First-principles data

rutile-structured TiO2 with 1 aluminum substituted for titanium and 1 interstitially incorporated hydrogen per 8 formula units, lowest arrangement found, (110) film at -2% biaxial strain, space group P1 / HSE06 on r2SCAN+rVV10 geometries (remark: not checked against measurements) / calculated energy gap: 3.86 eV
perovskite modification of LaAlO3, (110) film at 0% biaxial strain, space group R-3c / DD-PBE0 on r2SCAN+rVV10 geometries (remark: not checked against measurements; its symmetry isn't settled) / calculated energy gap: 5.68 eV